Computed values

PBEsol on HSE06 geometries gives Os on the Si site (OsSi) in 4H-SiC (4H host, h site of the Si sublattice, -1 charge state, spin-1/2, near-Cs symmetry) a sum of C atomic spin populations of 0.35 electrons, a sum of Os atomic spin populations of 0.29 electrons and a sum of Si atomic spin populations of 0.36 electrons.